{"compound": "α-cristobalite SiO2(101) with 4.9 Si-CH3 per nm²", "system": "etch step (*O)3Si(CH3) + HF(g) + HF(g) → (*O)2SiF(CH3) + *OH + HF(g) (HF breaking the Si-O back bond, with a second HF as the proton's relay), 1.63 nm² cell", "method": "RPBE//r2SCAN+rVV10", "remark": "not checked against measurements", "co-adsorption energy of both molecules before reaction (negative if bound) [eV]": -0.41, "reaction energy (from the separated reactants to the separated products) [eV]": 1.20, "reaction energy (from the separated reactants to the separated products, at the best site found) [eV]": -0.05, "reaction energy (from the separated reactants to the adsorbed products, before desorption) [eV]": 1.26}